DFT results

reduced-density amorphous InGaZnO4 (ρ = 5.24 g cm⁻³), O atom (of those within 4 Å) whose 1s level changes most at an O vacancy (charge 0)
functional: r²SCAN ΔSCF
remark: not checked against measurements; a learned potential made the glass; some sites aren't minima in HSE06; some sites include a lasting rearrangement of the glass
site-averaged oxygen 1s core-electron binding energy shift (ΔCEBE) for the 5 sites bonded to 1 indium and 2 gallium atoms, relative to the oxygen mean in the defect-free film: 0.09 eV
O 1s core-level shift (CLS) averaged over the 7 sites with 1 In, 1 Ga and 1 Zn as bonded neighbours, referenced to the mean O binding energy in the defect-free film: -0.33 eV